Calculated properties

When a (110) slab of MnFeGa2 [P4/mmm] is calculated with r²SCAN, the surface energy γ is 1.38 J m-2.
We ran r²SCAN on a (101) slab of V2RuB2 [Cmmm] and found that its surface energy γ is 3.21 J m-2.
We ran r²SCAN on the (01-14) surface of Y3Zr2N4 [P-3m1] and found that its surface energy γ is 1.27 J m-2.
We ran r²SCAN on a (112) slab of Th3Al2C2 [I4/mmm] and found that its surface energy γ is 1.28 J m-2.
We ran r²SCAN on a (100) slab of half-Heusler LiGaSi (remark: may be polar) and found that its surface energy γ is 1.01 J m-2.
We ran r²SCAN on a (211) slab of Cr3Si-type Mo3Si and found that its surface energy γ is 2.82 J m-2.
When the (101) surface of Rb2SrCl4 [Pbam] is calculated with r²SCAN, the surface energy γ is 0.26 J m-2.
We ran r²SCAN on a (001) slab of KAlH4 [P4/mmm] and found that its surface energy γ is 0.20 J m-2.
When the (10-12) surface of K4Zr5O12 [P-3m1] is calculated with r²SCAN, the surface energy γ is 1.01 J m-2.
We ran r²SCAN on a (310) slab of RbCu2S3 [C2/m] (remark: perhaps lowered by a distortion) and found that its surface energy γ is 0.14 J m-2.
When a (102) slab of In2GeS [I-42d] is calculated with r²SCAN, the surface energy γ is 0.56 J m-2.
When the (103) surface of GdNi2P2 [I4/mmm] is calculated with r²SCAN, the surface energy γ is 1.07 J m-2.
We ran r²SCAN on the (103) surface of CaMnFeGe2 [P4/nmm] and found that its surface energy γ is 1.04 J m-2.
When the (0001) surface of Nd10In3Te3 [P-62m] is calculated with r²SCAN, the surface energy γ is 0.66 J m-2.
When the (100) surface of Cr5Ga [Cmmm] is calculated with r²SCAN, the surface energy γ is 2.29 J m-2.
When the (010) surface of InAl2Sb3 [Cc] is calculated with r2SCAN+rVV10, the surface energy γ is 0.66 J m-2.
We ran r²SCAN on a (0001) slab of ScRh3Al2 [P-3m1] and found that its surface energy γ is 2.19 J m-2.
When the (11-21) surface of SrCaP2 [P-62m] is calculated with r²SCAN (remark: may be polar), the surface energy γ is 0.90 J m-2.
We ran r2SCAN+rVV10 on a (0001) slab of palmierite-type Sr3V2O8 and found that its surface energy γ is 0.96 J m-2.
We ran GGA-PBEsol on a (11-21) slab of V3Cr2Ga [P-3m1] (nonmagnetic calculation) and found that its surface energy γ is 3.00 J m-2.
We ran GGA-PBEsol on the (111) surface of TiCoBi [F-43m] (no spin) (remark: may be polar) and found that its surface energy γ is 1.74 J m-2.
We ran r²SCAN on a (001) slab of AsSe2 [C2] and found that its surface energy γ is 0.05 J m-2.
We ran r²SCAN on a (111) slab of Ti3InO [Pm-3m] and found that its surface energy γ is 1.42 J m-2.
We ran r²SCAN on a (310) slab of xenotime-type ScAsO4 and found that its surface energy γ is 0.86 J m-2.
We ran r2SCAN+U on a (110) slab of wolframite-type MnMoO4 and found that its surface energy γ is 0.67 J m-2.
We ran r²SCAN on a (101) slab of FeNiSi [Pnma] and found that its surface energy γ is 2.06 J m-2.
When a (11-1) slab of C6O3N6 [P2_1] is calculated with r2SCAN+D4, the surface energy γ is 0.13 J m-2.
We ran r²SCAN on a (01-1) slab of CuSeO3 [P-1] and found that its surface energy γ is 0.23 J m-2.
We ran r²SCAN on a (010) slab of La2MgO4 [Cmce] and found that its surface energy γ is 1.12 J m-2.
We ran r²SCAN on a (310) slab of RuNbO4 [I4_1md] and found that its surface energy γ is 1.42 J m-2.
We ran r²SCAN on a (213) slab of RbIn4 [I4/mmm] (remark: perhaps lowered by a distortion) and found that its surface energy γ is 0.49 J m-2.
When a (131) slab of CaRh5P3 [Cmcm] is calculated with r²SCAN, the surface energy γ is 1.47 J m-2.